heavily tungsten-doped β-Ga₂O₃ (C2/m) with dopants occupying 8.33% of the gallium sites (3.2×10²¹ atoms/cm³), periodic array of neutral dopants, site beside 6 O, at the undoped r2SCAN lattice, site symmetry m, no spin-orbit coupling | LAK on r²SCAN geometries (remark: not checked against measurements) | v_doped/v_undoped (conduction band velocity, supercell folding corrected, at the filling level for one electron per dopant) 0.95 | unfolded conduction band (CB) weight at the Fermi level for an electron density equal to the dopant density 93 % | W-projected weight of the conduction band at the EF expected for one electron per dopant 3.1 % | projected weight of the undoped conduction band on the atom to be replaced, at the level one electron per dopant would reach 4.0 %
amorphous InGaZnO4, O atom (bonded to 2 In and 1 Ga; 2.88 Å from the defect) at an O vacancy holding one H (charge +1; as H on metal; the missing O was bonded to 1 In and 3 Zn; nearest metals Zn at 1.8 Å, Zn at 2.0 Å, In at 2.2 Å, Zn at 2.6 Å and Ga at 3.3 Å) | r2SCAN meta-GGA (remark: such values missed their lab check; a learned potential made the glass) | ¹⁷O quadrupole coupling C_Q (eQV_zz/h) 4.79 MHz | ηQ 0.65
amorphous mixed oxide of indium, gallium and zinc in the atomic proportions 2:2:1, O atom (bonded to 1 In, 1 Ga and 1 Zn; 3.51 Å from the defect) at interstitial H (charge -1; as H on metal; nearest metals In at 1.8 Å, In at 2.1 Å, Ga at 3.3 Å, Zn at 3.4 Å and In at 3.6 Å) | r2SCAN meta-GGA (remark: such values missed their lab check; a learned potential made the glass; usually not the lowest form at this charge) | ¹⁷O quadrupole coupling C_Q (eQV_zz/h) 5.77 MHz | ηQ 0.12
amorphous Ga-Zn-O with Ga:Zn = 1:1, Zn atom (neighbours O at 1.93, 1.97 and 1.99 Å; H at 1.80 Å; nearest metal Zn at 2.98 Å; 1.8 Å from the defect) at an O vacancy holding two H (charge +1; as two H on metals; the missing O was bonded to 2 Ga and 1 Zn; nearest metals Ga at 2.0 Å, Zn at 2.0 Å, Ga at 2.4 Å, Zn at 3.1 Å and Ga at 3.2 Å) | r2SCAN meta-GGA (remark: a learned potential made the glass; the structure isn't a minimum in HSE06; the isotropic part lacks core polarization; this form is never the stable one in HSE06) | isotropic value of the ⁶⁷Zn hyperfine A tensor 125 MHz | ⁶⁷Zn hyperfine tensor eigenvalue closest to zero 115 MHz | principal value of A(⁶⁷Zn) with the second-largest magnitude 119 MHz | largest-magnitude principal component of the zinc-67 hyperfine interaction 140 MHz
gaseous Hf(SH)2⁻, doublet, anion of: bis(sulfanyl)hafnium | ωB97X-D3(BJ) | E_ZPE 0.428 eV | harmonic wavenumber of the lowest-frequency vibration 59 cm-1 | highest harmonic vibrational frequency 2434 cm-1
adatom of lanthanum on the C15 Al₂La(331) surface with lanthanum as the outermost layer, ideal cut, lowest-energy termination | r²SCAN + transition-state theory with r²SCAN vibrations (remark: this method missed its lab check on pure metals' adatoms; its lowest form is La on Al's site plus Al adatom; a lower path may exist; uses lower magnetic states in which it wasn't relaxed; this ideal face wouldn't be stable in equilibrium) | log10 of the defect diffusivity perpendicular to [-110] in cm²/s at 300 °C -15.8 | log10 of the surface-layer thickness–diffusivity product for mass transport (δD, cm^3 s^-1), 100 °C, across [-110], at exact stoichiometry -35.2 | log10 of the surface-layer thickness–diffusivity product for mass transport (δD, cm^3 s^-1), 300 °C, across [-110], at exact stoichiometry -26.1 | log10 of the surface-layer thickness–diffusivity product for mass transport (δD, cm^3 s^-1), 400 °C, across [-110], at exact stoichiometry -23.5
Si in Fd-3m, ordered alloy with Bi on 1 of 16 Si sites, neutral Si15Bi cell of symmetry F-43m, in tension along [111], other stresses relaxed | r2SCAN meta-GGA | strain energy at 1% tensile strain 0.9 meV/atom | strain energy at 2.5% tensile strain 5.4 meV/atom | strain energy at 5% tensile strain 22.0 meV/atom | strain energy at 7.5% tensile strain 49.7 meV/atom | strain energy at 10% tensile strain 87.3 meV/atom | strain energy at 12.5% tensile strain 132.1 meV/atom
gaseous RhCp(N2), name: (cyclopentadienyl)(dinitrogen)rhodium | B2GP-PLYP-D3(BJ)//ωB97X-D3(BJ) (remark: the singlet is spin-contaminated, so the true gap may differ much; a ground state's spin is unsure) | singlet energy relative to the triplet (without ZPE) 0.08 eV
NH₃ on clean Al(111), coverage 0.91 per nm², intact | rev-vdW-DF2 (remark: the same calculation in r2SCAN+rVV10 missed its lab check) | E_slab+ads − E_slab − E_ads,free -0.72 eV
gas-phase reaction YCp3(thf) → YCp3 + THF, thf: tetrahydrofuran | ωB97M(2)//PBE0-D3(BJ) (remark: not checked against measurements) | BDE at 298 K 67.5 kJ/mol
amorphous In-Ga-O with In:Ga = 3:1, O atom (bonded to 2 In and 1 Ga; to 3 In and 1 Ga without the defect; 2.63 Å from the defect) at an O vacancy holding one H (charge -1; as H on metal; the missing O was bonded to 2 In and 2 Ga; nearest metals Ga at 2.0 Å, In at 2.2 Å, In at 2.4 Å, Ga at 2.5 Å and Ga at 3.3 Å) | HSE06 on r²SCAN geometries (remark: such values missed their lab check; a learned potential made the glass; it may ionize in a larger cell; metals trap two of the electrons, and in HSE06 such forms are almost never as stable as charge +1; includes a lasting rearrangement of the glass) | ¹⁷O quadrupole coupling C_Q (eQV_zz/h) -3.53 MHz
H atom in an interstitial position near the boundary between nitrided SiO₂ and 4H-SiC polar faces, 1.0 Å into the amorphous SiO2 from interface 2, the C face, (000-1), of 4H-SiC against nitrided SiO2, bonded to 1 O at charge +1, bonded to 1 O at charge -1 | r2SCAN meta-GGA (remark: one site in one model; shallow levels aren't counted; the H stays a proton, with its electrons on the stack's own atoms) | trap charge state in equilibrium with EF at Ev of 4H-SiC 1 e | q at EF = E_CBM (4H-SiC) -1 e
Y2Rh3Ge in R-3m | r²SCAN + spin-orbit coupling + Boltzmann transport (remark: the same calculation in r2SCAN missed its lab check) | phonon-limited electrical resistivity along a at 373 K 52.9 μΩ·cm | ρc(373 K), phonon-limited 21.2 μΩ·cm | direction-averaged phonon-limited resistivity at 373 K 35.3 μΩ·cm
polar Pca2₁ phase of HfO₂ with 6.25 cat.% Be and compensating vacancies on 3.12% of O sites, stress-free, one quasi-random Hf30Be2O62 cell, uniform polarization reversal with oxygen crossing the cation planes, through Pbcm | DFT-LDA (remark: not checked against measurements) | energy barrier for polarization reversal 154.1 meV per formula unit | energy of the switched state relative to the initial state, with the dopant sites unchanged 31.0 meV per formula unit | switched charge density along c divided by two (Ps) 69.3 μC/cm²
gaseous Ga(iPr)2⁻, singlet, anion of: diisopropylgallium | ωB97X-D3(BJ) | E_ZPE 4.985 eV
Ge(100)-(2×1), with one H on each dimer atom, band of the Mo-Cl stretch of Cl bonded to Mo (mixed with the skeletal bend at Mo bonded to Cl, Ge and two O; one mode per cell) at the reacting site after the step Ge-H* + MoO2Cl2 → Ge-MoO2Cl* + HCl, 1.3 nm² cell | rev-vdW-DF2 (remark: the product may have lower forms) | ⟨d⟩ of the stretching bonds 2.274 Å
Zr-substituted perovskite BaTiO₃ (4 Zr on Ti sites per 8 formula units), one quasi-random cell, stress-free | r²SCAN+rVV10 (remark: not checked against measurements) | formation energy relative to 0.5 perovskite BaTiO₃ + 0.5 perovskite BaZrO₃ 34.8 meV per formula unit
reaction AlH2(iPr-amd)* → AlH(iPr-amd)* + H* on Al-terminated θ-CuAl2(001), iPr-amd: N,N'-diisopropylacetamidinate | harmonic transition-state theory on rev-vdW-DF2 (remark: this method missed its lab check on barriers) | log10(kf/s⁻¹) at 200 °C 8.9 | log10(kf/s⁻¹) at 300 °C 10.1 | log10(kf/s⁻¹) at 400 °C 10.9 | base-10 logarithm of the per-site reverse rate constant in s⁻¹ at 300 °C and unit coverages 11.5 | log10 of the reactive uptake coefficient per gas-surface collision at T = 300 °C 0.0
phosphorus-doped 4H-SiC (P6_3mc) with [P_C] = 3.8×10²⁰ cm⁻³ (0.781% of that sublattice), periodic array of neutral dopants, site beside 4 Si (quasi-cubic), at the undoped r2SCAN lattice, site symmetry 3m, no spin-orbit coupling | TASK on r²SCAN geometries (remark: not checked against measurements; another form is close in energy, and other methods may prefer it) | doping-induced shift of the lowest level of the split conduction band edge -0.107 eV | spectral weight of the lowest level formed by splitting of the conduction band edge Ec 26 % | shift with doping of the next-to-lowest level of the split conduction band minimum (CBM) -0.028 eV | Bloch spectral weight of the next-to-lowest level of the split CB edge 66 %
single gas-phase pair of neutral Zr and I atoms, lowest electronic state found, spin-unrestricted | scalar-relativistic r²SCAN | ⟨S²⟩ value at R = 1.4 Å 3.77 | ⟨S²⟩ value at R = 1.5 Å 3.76 | ⟨S²⟩ value at R = 1.6 Å 3.76 | ⟨S²⟩ value at R = 1.8 Å 1.32 | ⟨S²⟩ value at R = 2 Å 1.33 | ⟨S²⟩ value at R = 2.2 Å 1.39
m-HfO₂, F dopant on an O site neighboring an Al dopant on a Hf site (F(O)–Al(Hf)), charge +1, spin 1/2, on the O site with 3 Hf at a mean 2.08 Å, about C1 symmetry, nucleus: O with 3 Hf at 2.05 to 2.15 Å, 2.67 Å from the atom with the most spin | DD-PBE0 on HSE06 geometries (remark: a lower, rearranged state exists) | isotropic hyperfine interaction with the oxygen-17 nucleus -9.38 MHz | axial component of the ¹⁷O hyperfine tensor, (A∥ − A_iso)/2 -11.7 MHz | spin-up minus spin-down electron count in the atom's Voronoi cell 0.068 electrons
O at an interstitial site in amorphous In-Ga oxide (In:Ga = 1:2 at. ratio), at a site where it rests at charge 0 as a peroxide ion, with O bonded to Ga at 1.95 Å, In at 2.36 Å, and O bonded to Ga at 1.91 Å, In at 2.17 Å, Fermi level at the conduction band minimum, against ½O2 | DD-PBE0 (remark: a learned potential made the glass; not checked against measurements, and a related check on crystals missed; one site in one model; includes a lasting rearrangement of the glass) | formation energy of the defect in the -2 charge state -2.26 eV
phosphorus-doped Si₃Ge (space group P-4m2) at a dopant concentration of 1.5×10²¹ cm⁻³ (4.17% of the silicon sites), ordered alloy, periodic array of neutral dopants, site beside 4 Si, at the undoped r2SCAN lattice, site symmetry -42m | r2SCAN meta-GGA (remark: not checked against measurements; another form is close in energy, and other methods may prefer it; rough, as the carriers share unlike valleys) | mean linear strain ε_lin if the fixed-cell constraint were released -0.261 % | stress-free strain along c -0.298 % | lattice strain perpendicular to the c axis upon cell relaxation -0.242 % | linear lattice dilation per unit dopant density -1.73 Å³ | computed strain-only band gap change ΔEg on doping -0.015 eV
rutile TiO2, (100) film clamped to the lattice of SnO2, space group Pnn2 | r²SCAN+rVV10 (remark: not checked against measurements) | oxygen character of the valence-band-edge states 0.99 | Ti character of the CBM 0.93 | O character of the CBM 0.07